Calculated properties

formula  symmetry  system  expt.  method  remark  result
CoZrP2  P4/nmm  +3% uniaxial strain along [001], other dimensions held  -  MACE-MPA-0 (machine-learned potential)  -  energy relative to the unstrained cell 8.026 meV/atom; uniaxial stress, positive in tension 6.100 GPa
ordered Si$_{0.5}$Ge$_{0.5}$  Pmma  (100) plane strained biaxially by +1.2%  -  GW (G0W0 from PBE)  -  computed smallest direct gap 0.994 eV
NaHgAsS$_3$  Cc  -  -  PET-MAD-S 1.6 (machine-learned potential)  -  shear modulus (Hill average) 12.73 GPa; Young's modulus (Hill average) 32.65 GPa; Poisson's ratio (Hill average) 0.282; longitudinal speed of sound in a polycrystal 3.018 km/s; transverse speed of sound in a polycrystal 1.663 km/s; elastic Debye temperature 192.1 K
TaW2MoS8  P-6m2  -  -  LDA  -  density of states within about 0.4 eV of the Fermi level 0.176 states/eV per atom
InAlO$_3$  P6$_3$/mmc  +1.5% equibiaxial strain in (0001), other strain components zero  -  r2SCAN  -  electron effective mass 0.28 electron masses
ordered W$_{0.75}$Mo$_{0.25}$O$_3$  P4  -  -  PBEsol  doubtful  hole mass (harmonic mean over directions) 1.795 m_e
CoAgMgSb  Pmn2$_1$  -  -  MACE-MPA-0 (machine-learned potential)  -  volume 17.5 Å³ per atom
LiPbN  P4$_2$/mmc  external pressure of 6 GPa  -  PBE  -  volume 15.9 Å³ per atom
SnO  Cmce  -  SnO (P4/nmm): formation enthalpy = -285.8 kJ/mol (298 K)  LDA  doubtful: it includes the strain energy of another functional's geometry  formation energy -1.21 eV per atom
In$_2$GaSeS$_3$  P3m1  +4.5% uniaxial deformation along [11$\bar{2}$0], cell otherwise fixed  -  r²SCAN+D3(BJ)  -  density of states within about 0.2 eV of the Fermi level 0.408 states/eV per atom; energy relative to the unstrained cell 8.233 meV/atom; uniaxial stress, positive in tension 2.390 GPa
willemite-II Si3N4  I-43d  +3% biaxial strain in the (001) plane  unstrained Si3N4 (c (cubic), Fd-3m): band gap = 4.8 eV  PBE  -  computed smallest direct gap 3.986 eV
Ca$_3$NiReSe$_7$  I4mm  external pressure of 4.5 GPa  -  r2SCAN  -  density of states within about 0.4 eV of the Fermi level 0.514 states/eV per atom
TaMo$_3$S$_8$  P$\bar{6}$m2  -  -  LDA  -  computed band gap 0.00 eV
W2SSeTe2  P3m1  pressure: 2 GPa  -  LDA  -  electron effective mass 0.41 electron masses
SnGe$_2$  I4/mmm  -  -  PBEsol  -  density of states within about 0.2 eV of the Fermi level 0.513 states/eV per atom; mean Fermi velocity 12.12 10⁵ m/s; energy relative to the P3m1 structure 124.3 meV/atom
Ga$_2$NP  P$\bar{4}$m2  -  -  PBEsol  -  bulk modulus 118 GPa
VSiC$_2$  P6$_3$mc  -  -  PBEsol  -  density 3.955 g/cm³; mean distance to the nearest neighbour 1.902 Å; lattice constant a 3.088 Å; lattice constant c 10.48 Å; mean distance from the V site to its 4 nearest neighbours 1.945 Å
Pb$_2$SnTiO$_6$  P4mm  -  -  r2SCAN  -  hole mass (harmonic mean over directions) 0.633 m_e; energy relative to the Pmm2 structure -7.38 meV/atom
Cs2LiBiBr6  P4/mmm  -  -  PET-OMat-S (machine-learned potential)  -  bulk modulus 14 GPa
ZnB12C2  R-3m, #166  -  -  PET-OMAD-S (machine-learned potential)  -  shear modulus (Hill average) 191.4 GPa; Young's modulus (Hill average) 434.3 GPa; elastic constant C11 509.3 GPa; elastic constant C12 106.2 GPa; elastic constant C13 -24.64 GPa; elastic constant C33 649.7 GPa
InGaS$_3$  R32  -  -  MACE-MPA-0 (machine-learned potential)  without LO-TO splitting  highest zone-center phonon 322 cm⁻¹
W2HfS3Se3  -  sheet  -  PBEsol  doubtful  electron affinity 5.30 eV
HfSnS$_4$  P$\bar{3}$m1  -  -  PBE+D3(BJ)  without LO-TO splitting  highest zone-center phonon 356 cm⁻¹
BNbC$_2$  R3m  with the lattice vectors of BVC$_2$  -  PBE  -  density of states within about 0.2 eV of the Fermi level 0.101 states/eV per atom
Sr$_3$MgHF$_7$  Amm2  -  -  SevenNet-0 (machine-learned potential)  -  formation energy -3.29 eV per atom
Se  Pmma  (100) plane strained biaxially by -1.2%  -  LDA  -  density of states within about 0.2 eV of the Fermi level 0.462 states/eV per atom; energy relative to the unstrained cell 1.944 meV/atom; mean in-plane stress, positive in tension -0.996 GPa
ThSb2  P4/nmm  -0.75% biaxial strain in the (110) plane  -  PBEsol  -  strain normal to the (110) plane 0.422 %
ordered W$_{0.5}$Mo$_{0.5}$O$_3$  P2$_1$  (001) plane strained biaxially by -1%  -  PBEsol  doubtful  hole mass (harmonic mean over directions) 1.710 m_e
InAl2As3  P3m1  on the lattice of InAl2Sb3  -  MACE-MPA-0 (machine-learned potential)  -  elastic constant C44 19.61 GPa; Poisson's ratio (Hill average) 0.061; longitudinal speed of sound in a polycrystal 3.605 km/s; transverse speed of sound in a polycrystal 2.465 km/s; elastic Debye temperature 252.3 K
ScGaAlN3  Imm2  -1% biaxial strain in the (001) plane  -  LDA  -  energy relative to the unstrained cell 3.709 meV/atom; mean in-plane stress, positive in tension -5.777 GPa
Li$_2$H$_2$SeO$_5$  P2$_1$  -2.4% uniaxial deformation along [001], cell otherwise fixed  -  PBEsol  doubtful  hole mass (harmonic mean over directions) 5.931 m_e
cubic RbPbI3  Pm-3m  -  -  r2SCAN  without LO-TO splitting  highest zone-center phonon 68 cm⁻¹